First-principles data

Crystal & System & Method & Remark & Result \\
\hline
oxygen interstitial near the heterointerface of an amorphous Al$_{2}$O$_{3}$ film on amorphous SiO$_{2}$ & 3.4 Å past interface 1 into the amorphous Al$_{2}$O$_{3}$, for q = +1 bound to 1 O + 1 Si, for q = -2 bound to 2 Si & TASK & one site in one model; the defect moves or rebonds away from this site; its depth differs with its charge; the same calculation in HSE06 missed its lab check & defect level (+1/0) above E$_{V}$ of a-Al$_{2}$O$_{3}$ 0.28 eV \\
N-on-O substitution close to the Al$_{2}$O$_{3}$/Al$_{0.25}$Ga$_{0.75}$N(0001) heterointerface & amorphous Al$_{2}$O$_{3}$ on Al$_{0.25}$Ga$_{0.75}$N(0001) (Ga face), interface no. 1, 2.8 Å from the interface into the Al$_{2}$O$_{3}$, site with 4 Al nearest neighbours & HSE06 & one site in one model; includes a wider rearrangement of the stack; its depth differs with its charge; this method missed its lab check & defect level (+1/-1) above E$_{V}$ of a-Al$_{2}$O$_{3}$ 2.03 eV; CTL (+1/-1) depth below the a-Al$_{2}$O$_{3}$ CBM 3.41 eV \\
interstitial-type H defect near the interface of an orthorhombic Hf$_{0.5}$Zr$_{0.5}$O$_{2}$(100) layer on non-crystalline Al$_{2}$O$_{3}$ & 1.4 Å into the orthorhombic Hf0.5Zr0.5O2 from interface 1, bonded to 1 O + 1 Zr at charge +1, bonded to 2 Hf + 1 Zr at charge -2 & HSE06 & one site in one model; a metastable level; the H stays a proton, with its electrons on the stack's own atoms; this method missed its lab check & defect level (0/-1) above E$_{V}$ of a-Al$_{2}$O$_{3}$ 2.42 eV; CTL (0/-1) depth below the a-Al$_{2}$O$_{3}$ CBM 3.02 eV \\